Calculated properties

r²SCAN+rVV10 gives W(NtBu)2(NMe2)2 adsorbed on bare W(110) (intact molecule, surface coverage 0.67 nm^-2) (remark: partly dissociated, with a bond stretched by over 18%; at best metastable, as a reacted form is lower in r2SCAN+rVV10) a shortest bond from adsorbate W to surface W of 2.65 Å, a shortest bond from adsorbate N to surface W of 1.97 Å, a largest change in W-N bond length on adsorption of 0.501 Å, a largest change in C-N bond length on adsorption of 0.049 Å and a largest change in C-H bond length on adsorption of 0.020 Å.